Calculated properties

RbMgAs (P4/nmm) was studied in r2SCAN+rVV10, where its density equals 3.63 g cm⁻³, its energy relative to competing phases equals -118 meV per atom and its cohesive energy Ec equals 2.74 eV per atom.
Zr₄RhCu (P4/mcc) was studied in r2SCAN, where its magnetization M equals 0.0 Bohr magnetons per atom.
Within r2SCAN, LiRuGa₂ (Fm3̄m) is found to have a density of 7.59 g cm⁻³, an energy relative to competing phases of 51 meV per atom, a cohesive energy Ec of 3.74 eV per atom and an electronic density of states at the Fermi level N(EF) of 0.40 per eV per atom.
Within r2SCAN, Rb₃LuGe₃O₉ (C2) is found to have a calculated direct band gap of 3.69 eV.